Simulation summary

ZrO2:(Y,H) in the polar Pca2₁ phase, 3.12% cation-site Y and 1.56% anion-site H, zero external stress, single Zr31YO63H SQS cell, lowest-lying free (unconstrained) switching path found, 32-f.u. cell
functional: r2SCAN+rVV10
remark: not checked against measurements; its saddle is one of uniform reversal
switching barrier: 38.4 meV per formula unit

Ni segregated to the coincidence interface between Ru(0001) and TiN(001), 1.01 nm² of interface per solute atom, surface cell ratio 16:11, relative rotation 4.3°, residual TiN strain 3.1% / -0.2%
functional: r²SCAN
remark: not checked against measurements; an idealized interface, with no sites tried inside the TiN
free-surface segregation energy from a substitutional site in bulk Ru (negative if bound) (solute on the TiN fracture surface): 1.62 eV